Computed values

* CaHfZnSb3 (P21/m), 121Sb Mössbauer spectrum: r2SCAN+rVV10 average Mössbauer isomer shift (IS) referenced to InSb 0.15 mm/s